DFT results

## AuLuGe (P6₃mc, no. 186), ε_[0001] = -0.5%, uniaxial
PBE results
computed bandgap energy: 0.00 eV

## GaIn₂P₃ (I4̄m2, no. 119), -1% equibiaxial strain in (110)
PBEsol results
electron band mass: 0.07 m_e